DFT results

(011̄8)-oriented rhombohedral Hf₂TaC₂N surface (#166) by r2SCAN => work function 3.1 eV
(110)-oriented tetragonal Zr₈TaN₉ surface (#139) by r2SCAN => work function 2.1 eV
(310)-oriented tetragonal CaNi₄Ga₂ surface (#136), treated as non-magnetic by r2SCAN => work function 3.7 eV
(011̄1)-oriented trigonal Co₂AlSi₂ surface (#164), treated as non-magnetic by r2SCAN => work function 4.7 eV
(101̄7)-oriented rhombohedral Li₂SrIn₂Ge₂ surface (#166) by r2SCAN => work function 4.0 eV
(101̄4)-oriented rhombohedral Zr₂Nb₄Fe₇ surface (#166) by r2SCAN => work function 3.6 eV
(21̄1̄1)-oriented trigonal MnCr₂VTe₆ surface (#162) by r2SCAN => work function 5.0 eV
(110)-oriented half-Heusler LiInGe surface by r2SCAN => work function 3.8 eV